Computed values

At the HISS level, the (11-20) surface of In3Ga2As2Sb3 (R3m) (4.4 Å film) shows a theoretical bandgap of 1.99 eV.